Computed values

Compound & Case & Method & Remark & Result \\
\hline
gaseous NiO & name: nickel monoxide & ωB97M-V//ωB97X-D3(BJ) & a ground state's spin is unsure & Ni(4s) character of the attached electron's orbital at the anion's equilibrium geometry 59 %; O(2p) character of the attached electron's orbital at the anion's equilibrium geometry 9 %; Ni(3d) character of the attached electron's orbital at the anion's equilibrium geometry 4 %; contribution from outside the free atoms' occupied shells to the extra electron's orbital in the optimised anion 25 %; r.m.s. radius of the attached electron's orbital in the geometry-optimised anion 2.0 Å \\
SnS-type SnTe monolayer & at +4% strain along the zigzag axis with the other axis held, in a form with no polar shift, on the polar form's lattice & r2SCAN+rVV10 & not checked against measurements & energy measured from that of the polar phase 27.10 meV per 4-atom cell \\